PET-OMat-S (machine-learned potential) run on orthorhombic InYSc₂N₄ in Pmm2, neutral vacant N site (site 2 of 4), relative to the pure elements, supercell of 32 atoms finished: energy of formation = 2.0 eV
r2SCAN meta-GGA run on chalcopyrite BeSiAs₂, neutral vacant As site, relative to the pure elements, supercell of 32 atoms finished: energy of formation = 3.4 eV
DFT-LDA run on trigonal InGa₂N₃ in P3m1, neutral In interstitial, relative to the pure elements, supercell of 36 atoms (remark: doubtful: it includes the strain energy of another functional's geometry) finished: energy of formation = 6.3 eV
MACE-MPA-0 (machine-learned potential) run on tetragonal CsRbOs₄O₁₂ in I4̄m2, neutral vacant Os site, relative to the pure elements, supercell of 36 atoms finished: energy of formation = 2.9 eV
MACE-MPA-0 (machine-learned potential) run on tetragonal CuMnAs, neutral vacant Mn site, relative to the pure elements, supercell of 24 atoms finished: energy of formation = -0.1 eV
DFT (PBE) run on monoclinic TiNb₄CN₄ in C2/m, neutral C interstitial, relative to the pure elements, supercell of 30 atoms (remark: doubtful: it includes the strain energy of another functional's geometry) finished: energy of formation = 4.8 eV
DFT-LDA run on CuAu-I GaAlAs₂, neutral As antisite on the Ga site, relative to the pure elements, supercell of 64 atoms finished: energy of formation = 2.0 eV
r2SCAN meta-GGA run on NbFeSb half-Heusler, neutral Sb antisite on the Nb site, relative to the pure elements, supercell of 24 atoms finished: energy of formation = 1.9 eV
r2SCAN meta-GGA run on NiAl2 in P-3m1, neutral Ni vacancy, 27-atom cell, Ni-rich finished: energy of formation = 1.7 eV
r2SCAN meta-GGA run on trigonal HfSnS₄ in P3m1, neutral vacant S site (site 3 of 4), relative to the pure elements, supercell of 24 atoms (remark: doubtful: it includes the strain energy of another functional's geometry) finished: energy of formation = 4.4 eV
DFT (PBEsol) run on hexagonal Ru₅Pt in P6̄m2, neutral vacant Ru site (site 1 of 3), 24-atom supercell at +1.5% equibiaxial strain parallel to (0001), Ru-rich growth conditions (remark: doubtful: it includes the strain energy of another functional's geometry) finished: energy of formation = 3.0 eV
DFT (PBE) run on monoclinic Co₄NiSi₁₀ in C2/m, neutral Si interstitial, relative to the pure elements, supercell of 45 atoms finished: energy of formation = 2.5 eV
revPBE+D3(BJ) run on Sr4Se3S in Pm-3m, neutral S interstitial, 32-atom cell, from the pure elements finished: energy of formation = 0.8 eV
PET-MAD-S 1.6 (machine-learned potential) run on chalcopyrite ZnGeP₂ in I4̄2d, neutral vacant Zn site, relative to the pure elements, supercell of 32 atoms finished: energy of formation = 2.9 eV
DFT (PBEsol) run on cubic NaLiPt₄ in F4̄3m, neutral Pt antisite on the Li site, relative to the pure elements, supercell of 24 atoms finished: energy of formation = 2.7 eV
rSCAN run on GeAsSe, neutral Ge antisite on the As site in a sheet, relative to the pure elements, supercell of 24 atoms (remark: doubtful: it includes the strain energy of another functional's geometry) finished: energy of formation = 1.1 eV
DFT (PBEsol) run on tetragonal CoNiSi₄ in P4/mmm, neutral vacant Ni site, relative to the pure elements, supercell of 24 atoms (remark: doubtful: it includes the strain energy of another functional's geometry) finished: energy of formation = 2.8 eV
r2SCAN meta-GGA run on hexagonal TiW₂CN₂ in P6̄m2, neutral C antisite on the N site, relative to the pure elements, supercell of 24 atoms finished: energy of formation = 1.6 eV
DFT-LDA run on BiSb₃SeTe₅, neutral vacant Sb site (site 2 of 3) in a sheet, relative to the pure elements, supercell of 20 atoms (remark: doubtful: it includes the strain energy of another functional's geometry) finished: energy of formation = 1.9 eV
DFT (PBEsol) run on tetragonal Pt₂Si in I4/mmm, neutral H interstitial, supercell of 24 atoms, under platinum-rich conditions finished: energy of formation = 1.2 eV
r2SCAN meta-GGA run on orthorhombic SnGeO₄ in Pnc2, neutral vacant Ge site, relative to the pure elements, supercell of 24 atoms finished: energy of formation = 11.8 eV
r2SCAN meta-GGA run on rhombohedral Ga₃Al₄P₇ in R3m, neutral vacant Ga site (site 2 of 3), relative to the pure elements, supercell of 42 atoms (remark: doubtful: it includes the strain energy of another functional's geometry) finished: energy of formation = 5.1 eV
r2SCAN+SOC run on tetragonal ThRhSi₃ in I4mm, neutral Si antisite on the Rh site, relative to the pure elements, supercell of 25 atoms (remark: doubtful: it includes the strain energy of another functional's geometry) finished: energy of formation = 4.3 eV
PET-MAD-S 1.6 (machine-learned potential) run on tetragonal RuGa₃ in P4₂/mnm, neutral vacant Ru site, supercell of 32 atoms, under ruthenium-rich conditions finished: energy of formation = 3.1 eV
DFT (PBE) run on InGaSeTe, neutral Te vacancy in a sheet, 36-atom cell, from the pure elements (remark: doubtful: it includes the strain energy of another functional's geometry) finished: energy of formation = 0.4 eV
DFT (PBE) run on hexagonal RbKBa₆ in P6̄m2, neutral Rb antisite on the Ba site (site 1 of 2), relative to the pure elements, supercell of 24 atoms finished: energy of formation = 0.1 eV
DFT-LDA run on hexagonal TaMoSe₄ in P6̄m2, neutral vacant Se site (next to 3 Ta), relative to the pure elements, supercell of 24 atoms (remark: doubtful: it includes the strain energy of another functional's geometry) finished: energy of formation = 3.1 eV
DFT (PBEsol) run on tetragonal ScGe₂NbO₈ in I4̄, neutral vacant Ge site (site 1 of 2), relative to the pure elements, supercell of 24 atoms finished: energy of formation = 10.6 eV
DFT (PBE) run on rhombohedral TiHfCN in R3m, neutral N interstitial, relative to the pure elements, supercell of 28 atoms finished: energy of formation = 2.5 eV
SevenNet-0 (machine-learned potential) run on rock-salt YAs in Fm3̄m, neutral vacant As site, supercell of 32 atoms, under yttrium-rich conditions finished: energy of formation = 0.1 eV
DFT (PBEsol) run on orthorhombic BaSrRu₂O₆ in Amm2, neutral O interstitial, relative to the pure elements, supercell of 30 atoms finished: energy of formation = 1.1 eV
DFT (PBEsol) run on Pb2Ge5Si5 in P3m1, neutral Ge vacancy (site 3 of 5), 36-atom cell, from the pure elements finished: energy of formation = 3.1 eV